## cobalt distannide (I4/mcm)
LDA results
density of states within about 0.2 eV of the Fermi level: 0.530 states/eV per atom

## Ba2IrCuGa4 (Amm2)
PET-MAD-S 1.6 (machine-learned potential) results
formation energy: -0.52 eV per atom

## rutile SnO2 (P42/mnm), on the lattice of ZrO2
GW (G0W0@PBEsol) results
theoretical smallest direct gap: 1.828 eV
measured: unstrained SnO2 (P42/mnm): band gap 3.47 eV (298 K)

## Hf3SSeTe4 (P3m1), biaxial ε∥ = +0.8%, (0001) plane
rev-vdW-DF2 results
density of states within about 0.2 eV of the Fermi level: 0.230 states/eV per atom
energy relative to the unstrained cell: 0.882 meV/atom
mean in-plane stress, positive in tension: 0.696 GPa

## HgTlSbBr6 (P312)
GGA-PBEsol results
lowest optical phonon at the zone centre (negative if imaginary): 15.64 cm⁻¹
mean electronic relative permittivity: 5.143
long-wavelength refractive index (mean over directions): 2.268

## Sn3In2Cu3 (R-3m)
MACE-MPA-0 (machine-learned potential) results
lowest optical phonon at the zone centre (negative if imaginary): -69.99 cm⁻¹

## Zn2Hg3Se2Te3 (Imm2)
Stillinger-Weber (force field) results
bulk modulus: 49 GPa

## 4Hb-tantalum disulfide, uniaxial strain ε = -1.5% along [1-100]
r2SCAN+D3(BJ) results
density of states within about 0.4 eV of the Fermi level: 0.496 states/eV per atom
energy relative to the unstrained cell: 2.554 meV/atom
uniaxial stress, positive in tension: -2.866 GPa

## AlBaBr6 (Fm-3m), at 1.5 GPa
MS-B86bl results
theoretical band gap: 0.00 eV

## AgCaAs2 (P4/nmm)
vdW-DF-cx results
volume: 20.6 Å³ per atom

## Au3Cu3Pt2 (P2/m), P2/m site ordering, fraction of unlike pairs = 53%
TM results
density of states within about 0.2 eV of the Fermi level: 0.400 states/eV per atom

## W3NbS3Se5 (P3m1), at 1 GPa
r2SCAN+D3(BJ) results
volume: 19.4 Å³ per atom